DFT results

According to PBEsol, Ra2YMoO6 in #225 (+1.5% biaxial strain parallel to (001), zero out-of-plane strain) (remark: without LO-TO splitting) has a highest-frequency Γ mode without LO–TO splitting of 720 1/cm.

According to PET-OMat-S+D3(BJ) (machine-learned potential), RbLiSe in P-6m2 (remark: without LO-TO splitting) has a highest-frequency Γ mode without LO–TO splitting of 363 1/cm.

According to PBEsol, VMoPtNi in #47 (remark: without LO-TO splitting) has a highest-frequency Γ mode without LO–TO splitting of 255 1/cm.

According to PBEsol, LaTaPO in #129 (remark: without LO-TO splitting) has a highest-frequency Γ mode without LO–TO splitting of 452 1/cm.

At the r2SCAN level, KBiSe2 in #160 (at 4.5 GPa) (remark: without LO-TO splitting) shows a highest-frequency Γ mode without LO–TO splitting of 179 1/cm.

At the PET-OMat-S (machine-learned potential) level, Li2MgZnAs2 in P-4m2 (remark: without LO-TO splitting) shows a highest-frequency Γ mode without LO–TO splitting of 391 1/cm.

At the LDA level, MoTa3 in #71 (at 8 GPa) (remark: without LO-TO splitting) shows a highest-frequency Γ mode without LO–TO splitting of 232 1/cm.

According to PBEsol, TaRuAl in #74 (remark: without LO-TO splitting) has a highest-frequency Γ mode without LO–TO splitting of 534 1/cm.

At the PBEsol level, BaCd2S3 in Immm (on the lattice of BaSr2S3) (remark: without LO-TO splitting) shows a highest-frequency Γ mode without LO–TO splitting of 221 1/cm.

According to PBEsol, AlNi4Sb in #216 (remark: without LO-TO splitting) has a highest-frequency Γ mode without LO–TO splitting of 392 1/cm.

According to CHGNet 0.3.0 (machine-learned potential), B2 MnRh (+2.4% equibiaxial strain in (110)) (remark: without LO-TO splitting) has a highest-frequency Γ mode without LO–TO splitting of 121 1/cm.

At the PET-OMAD-S (machine-learned potential) level, KPSSe2 in Immm (remark: without LO-TO splitting) shows a highest-frequency Γ mode without LO–TO splitting of 506 1/cm.

According to LDA, SrAg2Te2 in P-3m1 (remark: without LO-TO splitting) has a highest-frequency Γ mode without LO–TO splitting of 140 1/cm.

According to r2SCAN, Zr2InN in #166 (fixed Ti2InN cell) (remark: without LO-TO splitting) has a highest-frequency Γ mode without LO–TO splitting of 645 1/cm.

At the PBEsol level, NaGaAs in #12 (at 1.5 GPa) (remark: without LO-TO splitting) shows a highest-frequency Γ mode without LO–TO splitting of 266 1/cm.

At the PBEsol level, V2NiSi2 in #71 (remark: without LO-TO splitting) shows a highest-frequency Γ mode without LO–TO splitting of 548 1/cm.